DFT results

compound	space group	case	method	binding energy of an extra hydrogen atom to the host lattice [eV]	relaxation volume of one H interstitial [Å^3]
MgHfAs2	I41/amd	interstitial H	r²SCAN	-0.99	1.3